A C atom (bonded to 2 H, N and C) of intact adsorbed HNEtMe on clean CoSi2(111) with the surface stacking sequence Si/Co/Si (adsorbed at an areal density of 0.91/nm²) was studied in r2SCAN ΔSCF on r2SCAN+rVV10 geometries (remark: its lab check passed, but had no case like this), where its core-level C 1s binding energy (from the Fermi level, calibrated to one measured line) equals 286.03 eV.
Within r2SCAN, Sr- and Nb-codoped o-Hf0.5Zr0.5O2 (Pca2₁), Sr at 6.25% and Nb at 12.5% of the cation sublattice (zero external stress, random alloy modelled by one Hf13Zr13Nb4Sr2O64 SQS) (remark: not checked against measurements) is found to have a Hill bulk modulus of 182 GPa and a Hill shear modulus of 91 GPa.
Within rev-vdW-DF2//r2SCAN+rVV10, the etch step (*O)2SiF2 + HF(g) → (*O)SiF3 + *OH (HF breaking the Si-O back bond) on amorphous SiO2 with 4.1 OH per nm² (at a site where one Si atom starts bonded to F at 1.58, F at 1.58, O at 1.59, O at 1.61 Å, 1.45 nm² cell) (remark: not checked against measurements; one patch of a glass that a learned potential made; one site of one small amorphous model; the surface is metastable, as it has a lower form) is found to have an adsorption energy before reaction (negative if bound) of -0.58 eV.
The adsorbed product of the step O-TiCl3* + H2O → O-TiCl2(OH)* + HCl (earlier: TiCl4 binds at O-H and loses Cl as HCl) on OH-terminated amorphous InGaZnO4 (6.9 OH nm⁻²) (adsorbed at an areal density of 0.86/nm²) was studied in r2SCAN on r2SCAN+rVV10 geometries (remark: one small patch, and a learned potential made the glass; the surface is metastable, as it has a lower form; the product may have lower forms), where its shift of the vacuum level by the adsorbate (relative to the adsorbate-free surface) equals 0.50 eV.
a vacant O site with NH introduced, near the interface of amorphous HfO2 on amorphous InGaZn4O7 (0.2 Å from interface 1 on the amorphous HfO2 side) was studied in r2SCAN (remark: one site in one model; one charge is only metastable; the glass itself may hold the carrier; the passivant doesn't stay bonded at the defect; the defect moves or rebonds away from this site; a nearby site is lower; a lower state of another sort isn't counted; includes a wider rearrangement of the stack; an unsure charge correction; the same calculation in HSE06 missed its lab check), where its transition level above valence band of amorphous InGaZn4O7 (+6/+5) equals -0.11 eV.
Within DD-PBE0 on HSE06 geometries, P on Si's site next to Y on Hf's site in HfSiO4 in I41/amd (charge -1, spin 1/2, about C1 symmetry, nucleus: O with 1 P at 1.61 Å and 2 Hf at 2.19 to 2.30 Å, 1.61 Å from the atom with the most spin) (remark: this charge is never the stable one) is found to have an isotropic ¹⁷O hyperfine coupling a of -29.3 MHz, an axial ¹⁷O hyperfine coupling b (A∥ = a + 2b) of -5.67 MHz, a quadrupole coupling eQVzz/h of ¹⁷O of -5.84 MHz and a net spin on the atom (in its Voronoi cell) of 0.037 electrons.
C on O's site next to interstitial H in bixbyite In2O3 in Ia-3 (charge 0, spin 1/2, about C1 symmetry, nucleus: In with 5 O at 2.14 to 2.22 Å and 1 C at 2.40 Å, 2.4 Å from the atom with the most spin) was studied in PBEsol on HSE06 geometries (remark: this charge is never the stable one), where its quadrupole coupling eQVzz/h of ¹¹⁵In equals -97.4 MHz and its net spin on the atom (in its Voronoi cell) equals 0.009 electrons.
Within r2SCAN+rVV10, the added Hf atom (originally bonded to 6 F) carrying 4 HCOO (the surface has 4 F fewer) on HfF4(100) plus one HfF4 unit (1.52 nm² surface cell) is found to have a Bader charge of the Hf atom of 2.86 e, a total Bader charge of the ligands of -2.64 e, an outward displacement of the Hf atom of 0.27 Å, a length of the Hf atom's shortest bond to the surface of 2.09 Å and a number of the Hf atom's remaining bonds to the surface of 2.
F on O's site next to Zr on Hf's site in monoclinic HfO2 in P21/c (charge +1, on the O site with 3 Hf at 2.04 to 2.14 Å, atom: F with 2 Hf at 2.15 to 2.18 Å, 1 Zr at 2.30 Å and 6 O at 2.50 to 2.78 Å, part of the defect) was studied in HSE06 ΔSCF on r2SCAN geometries (remark: such values missed their lab check, which had only other elements), where its core-level F 1s binding-energy shift (relative to F on O's site at charge +1) equals -0.03 eV.
F on O's site next to a vacancy of Be in wurtzite BeO in P63mc (in its lowest form at each charge) was studied in DD-r2SCAN (remark: the spin is unsure; not checked against measurements), where its relaxation volume (charge +1, Fermi level at the valence band top) equals 3.5 Å³, its relaxation volume (charge +1, Fermi level at the conduction band bottom) equals 11.6 Å³, its slope of the formation energy with tensile biaxial strain in the (001) plane (charge +1, Fermi level at the valence band top) equals -24 meV/%, its slope of the formation energy with tensile strain under uniaxial stress along [100] (charge +1, Fermi level at the valence band top, minimum over orientations) equals -16 meV/% and its slope of the formation energy with tensile strain under uniaxial stress along [100] (charge +1, Fermi level at the valence band top, maximum over orientations) equals 5 meV/%.
Within r2SCAN+rVV10//rev-vdW-DF2, the CHCCHCHCO* fragmentation step giving CHCHCCH* + CO* on an Ir(100) slab (remark: the same calculation in rev-vdW-DF2 missed its lab check) is found to have an activation barrier from the adsorbed reactant of 0.30 eV.
A vacancy of Ge next to interstitial H in zinc-blende SiGe in F-43m (an ordered alloy, net spin 1 μB at charge 0 and 0 μB at charge -1) was studied in DD-r2SCAN (remark: the same atoms are lower as another defect; the spin is unsure), where its mass-weighted displacement ΔQ between the charge states (0/-1) equals 5.44 amu^½ Å and its largest displacement of an atom between the charge states (0/-1) equals 0.51 Å.
the Si-N hydrolysis step in acidic wet etching of SiCN (modeled by the SiF3-NHCH3 cluster) with aqueous H3O⁺ (extra explicit waters: 3, etchant: 1 M, mechanism: associative) was studied in ωB97M-V/C-PCM//B3LYP-D4 (remark: this method missed its lab check; the change with temperature is unreliable; probably too high, as the hydronium must stay beside the bond; ωB97M-V's Si-N barriers are far below those from measured etch rates), where its log10 of the Eyring rate per bond in s⁻¹ (80 °C, 1 mol/L of etchant) equals 2.9 and its log10 of the Eyring rate per bond in s⁻¹ (160 °C, 1 mol/L of etchant) equals 4.6.
Within r2SCAN, ZnO in P63mc (wurtzite structure, in tension along [10-11], other stresses relaxed) is found to have a Young's modulus (at small strain) of 110 GPa.
Within HSE06, interstitial Fe (Fe_{i}) in GaN (total magnetic moment 5 μB for q = +3 and 4 μB for q = +2) (remark: such values missed their lab check) is found to have a relaxation energy (charge +3, from the geometry of charge +2) of 0.53 eV, a Huang Rhys factor (charge +3, from the geometry of charge +2) of 13, an effective phonon energy (charge +3, along the +3/+2 configuration coordinate) of 35 meV, a relaxation energy (charge +2, from the geometry of charge +3) of 0.51 eV, a Huang Rhys factor (charge +2, from the geometry of charge +3) of 12 and an effective phonon energy (charge +2, along the +3/+2 configuration coordinate) of 36 meV.
Within HSE06 ΔSCF on r2SCAN+rVV10 geometries, a C atom (bonded to 3 C and Hf; one of 2 alike) of intact adsorbed Hf(MeCp)2Me(OMe) on hydroxylated monoclinic ZrO2 (-111) facet with 4.5 μ-OH groups per nm² (adsorbed at an areal density of 0.75/nm²) (remark: not checked against measurements) is found to have a core-level C 1s binding-energy shift (relative to C bonded to 3 C and Hf in gaseous Hf(MeCp)2Me(OMe)) of -0.66 eV.
A Zn atom (bonded to 4 O; 3.39 Å from the defect) at interstitial H (charge -1; as H on metal; nearest metals Zn at 1.6 Å, In at 2.2 Å, Zn at 2.4 Å, Zn at 3.1 Å and In at 3.3 Å) in amorphous In-Zn-O with In:Zn = 1:2 was studied in r2SCAN (remark: such values missed their lab check; a learned potential made the glass; usually not the lowest form at this charge), where its quadrupole coupling C_Q of ⁶⁷Zn equals 18.0 MHz and its field-gradient asymmetry η equals 0.66.
An In atom (bonded to 5 O; 3.78 Å from the defect) at an O vacancy (charge 0; the missing O was bonded to 4 In; nearest metals In at 1.5 Å, In at 1.9 Å, In at 2.4 Å, In at 2.6 Å and In at 3.7 Å) in amorphous mixed oxide of indium, gallium and zinc in the atomic proportions 10:1:1 was studied in r2SCAN (remark: not checked against measurements; a learned potential made the glass; includes a lasting rearrangement of the glass; with the core hole its sign may differ), where its initial-state In 1s binding-energy shift (relative to its element's mean in the defect-free film) equals -0.36 eV and its initial-state In 1s binding-energy shift (relative to the same atom without the defect) equals -0.03 eV.
Within r2SCAN, an Ti atom dissolved interstitially in amorphous Ta4N5 (relaxed from the largest voids, site-averaged) (remark: this method missed its lab check; a learned potential made the glass; some hops end in hardly any well; an estimate, as the glass settled further at some sites; single hops understate the barrier to diffusion) is found to have a solution energy at the easiest hop's saddle (against bulk Ti) of 0.18 eV.
the second transition state in the aqueous cleavage of the Ge-H bond of Ge(GeH3)3-H (a cluster model of germanium) by OH⁻ with N(CH3)4⁺ (3 further explicit waters, etchant at 1 mol/L, its parts already together, direct path with no adduct; at this point: H transfer) was studied in ωB97M-V/SMD//B3LYP-D4, where its intrinsic atomic orbital charge on the central Ge equals 0.45 e and its intrinsic atomic orbital charge on the leaving H equals -0.47 e.
the second intermediate in the aqueous cleavage of the Si-Si bond of SiH(OH)-SiH2 in the ring SiH(OH)(SiH2)5 (a cluster model of amorphous silicon) by F⁻ (3 further explicit waters, etchant at 1 mol/L, associative path; at this point: with the bond broken and a new group on the center) was studied in ωB97M-V/SMD//B3LYP-D4, where its intrinsic atomic orbital charge on the central Si equals 1.28 e, its intrinsic atomic orbital charge on the leaving Si equals -0.29 e and its Si-F Wiberg bond order (new bond) equals 0.60.
The reaction 1/2 F2(g) → F(surface) on F/Au(111) with 13.7 F atoms nm⁻² adsorbed on the originally clean surface (0.87 nm² surface cell) was studied in rev-vdW-DF2//r2SCAN+rVV10 (remark: r2SCAN+rVV10 missed its lab check; a rebuilt layer, which a real surface needn't reach), where its mean reaction energy (from zero up to this coverage) equals -1.57 eV and its mean reaction energy (from 10.3 per nm² up to this coverage) equals -1.49 eV.
bond scission in adsorbed COH yielding CO* + H* on the Si/Ti-terminated (131) plane of the C54 polymorph of TiSi2 (Miller indices for a < b < c) was studied in harmonic transition-state theory on r2SCAN+rVV10//rev-vdW-DF2 (remark: the same calculation in rev-vdW-DF2 missed its lab check on barriers), where its log10 of the forward rate constant in s⁻¹ (200 °C) equals 6.9, its log10 of the forward rate constant in s⁻¹ (300 °C) equals 8.0, its log10 of the forward rate constant in s⁻¹ (400 °C) equals 8.7 and its log10 of the backward rate constant in s⁻¹ (300 °C, per site at unit coverages) equals -0.5.
Within HSE06 on r2SCAN geometries, an O atom (neighbours In at 2.03 Å (which has 5 O), In at 2.07 Å (5 O), In at 2.13 Å (5 O); 3.86 Å from the defect) at an O vacancy with one H 2.3 Å away (charge -1; as H on metal; the missing O was bonded to 1 In and 2 Zn; the metals nearest to the vacant site are Zn at 1.5 Å, Zn at 1.6 Å, In at 1.8 Å, In at 3.0 Å and In at 3.7 Å) in amorphous In-Zn-O with In:Zn = 5:1 (remark: such values missed their lab check; a learned potential made the glass; it may ionize in a larger cell; metals trap two of the electrons, and in HSE06 such forms are almost never as stable as charge +1) is found to have a quadrupole coupling C_Q of ¹⁷O of 5.73 MHz and a field-gradient asymmetry η of 0.13.
beryllium- and silicon-codoped wurtzite GaN, with 12.5% and 12.5% of cation sites occupied, respectively (fully relaxed, one Ga36Be6Si6N48 SQS, uniform switching through the layered hexagonal (P6_3/mmc) structure) was studied in r2SCAN (remark: the same calculation in r2SCAN+rVV10 missed its lab check; real films switch at far lower fields), where its intrinsic coercive field from the path's steepest slope (forward) equals 38.3 MV/cm and its intrinsic coercive field from the path's steepest slope (backward) equals 38.5 MV/cm.
Within rev-vdW-DF2, the band of the antisymmetric W-C stretch of C bonded to O and W (one mode per cell) at the reacting site after the step W(CO)6 → W(CO)5* + CO* on clean Ru(0001) surface (cell area 1.0 nm²) (remark: not checked against measurements; the product may have lower forms) is found to have an infrared intensity (per cell, field normal to the surface) of 0.0 km/mol.
Within r2SCAN+rVV10, monoclinic (P21/c) Hf0.5Zr0.5O2 with Se on 6.25% of the anion sites (stress-free, one quasi-random Hf16Zr16O60Se4 cell) is found to have a density of 8.125 g/cm³ and an effective polar phonon frequency of 315 cm-1.
Within TASK on r2SCAN+rVV10 geometries, 2H-MoSe2 (P63/mmc) with Cl on 1% of the Se sites (3.2×10²⁰ cm⁻³) (bulk layered crystal, periodic array of neutral dopants, at the undoped r2SCAN+rVV10 lattice, site symmetry 3m, no spin-orbit coupling) (remark: not checked against measurements; another form is close in energy, and other methods may prefer it; its carriers are neither clearly free nor bound) is found to have a calculated mean energy of the majority-spin impurity band in the gap (above the valence band edge) of 1.16 eV, a calculated bottom of the majority-spin impurity band in the gap (above the valence band edge) of 1.09 eV, a calculated top of the majority-spin impurity band in the gap (above the valence band edge) of 1.21 eV, a filling of the majority-spin impurity band in the gap of 48 %, a share on Cl of the majority-spin impurity band in the gap of 5 % and a share on Cl's neighbors of the majority-spin impurity band in the gap of 54 %.
The etch step (*Si)(*SiH)Si(OH)2 + H2O(g) + NH3(g) → (*SiH)Si(OH)3 + *SiH + NH3(g) (H2O breaking the Si-Si back bond, with NH3 as the proton's relay; once the site has reacted with 1 H2O) on hydrogen-terminated silicon (110) with one Si-H bond per top-layer atom (1.25 nm² surface cell) was studied in HSE06-D3(BJ)//r2SCAN+rVV10 (remark: not checked against measurements), where its co-adsorption energy of both molecules before reaction (negative if bound) equals -1.00 eV, its reaction energy (from the separated reactants to the separated products) equals -1.37 eV, its reaction energy (from the separated reactants to the separated products, at the best site found) equals -1.42 eV, its reaction energy (from the separated reactants to the adsorbed products, before desorption) equals -1.47 eV and its desorption energy of the gaseous product equals 0.10 eV.
Within DD-PBE0 on HSE06 geometries, a Ru substitutional (RuC) in C in Fd-3m, #227 (charge +1, spin 1/2, about D2d symmetry, nucleus: C with 4 C at 1.53 to 1.55 Å, 3.92 Å from the atom with the most spin, mean of 4 alike) is found to have an isotropic ¹³C hyperfine coupling a of 4.17 MHz, an axial ¹³C hyperfine coupling b (A∥ = a + 2b) of 1.17 MHz and a net spin on the atom (in its Voronoi cell) of 0.007 electrons.
a freestanding (010)-oriented Hf0.5Zr0.5O2 thin film 6 cation layers thick, cut from the ferroelectric orthorhombic Pca2_1 phase (c-axis polarization, alternating hafnium and zirconium planes, HF uptake of 2 per 27 Å² per side) was studied in PBEsol on r2SCAN+rVV10 geometries (remark: not checked against measurements; the bare film is only metastable), where its energy change from the bare film (per HF taken up, negative if favorable) equals -2.208 eV.
Within PBEsol, P diffusion along the coincidence interface of Mo(110) with Ti-terminated TiN(111) (coincidence-site match of 14:13 surface cells, θ = 0.8°, TiN strain 0.2%, -2.7%) (remark: the same calculation in r2SCAN missed its lab check; an idealized interface) is found to have a migration barrier of the pair of substitutional P and a vacancy on Mo sites (along [-111]) of 1.26 eV, a migration barrier of the pair of substitutional P and a vacancy on Mo sites (along [1-12]) of 1.26 eV, a migration barrier of the P interstitial or interstitialcy (along [-111]) of 2.61 eV and a migration barrier of the P interstitial or interstitialcy (along [1-12]) of 2.61 eV.